{"compound": "CoAl2Sn2", "space_group": "C2/m", "method": "DFT (LDA)", "density of states within about 0.2 eV of the Fermi level [states/eV per atom]": 0.411}